crystal  case  method  remark  E_TS − E(separated reactants) [eV]  activation barrier from the adsorbed state [eV]  reaction energy from the separated reactants to the adsorbed products [eV]  reaction energy including product desorption, relative to the separated reactants [eV]
amorphous SiO2 with 4.1 OH per nm²  reaction O-[C3H9Si]* + SiH(NMe2)3 → O-SiH(NMe2)2* + [C3H9Si]NMe2 (SiH(NMe2)3 = tris(dimethylamino)silane) at a full inhibitor layer of (dimethylamino)trimethylsilane (bound by SiMe3(NMe2) + H* → SiC3H9* + C2H7N; 2.8 per nm²), 1.45 nm² cell  HSE06-D3(BJ)//r2SCAN+rVV10  not checked against measurements; one patch of a glass that a learned potential made; the slab has a lower form  2.25  2.92  1.62  0.01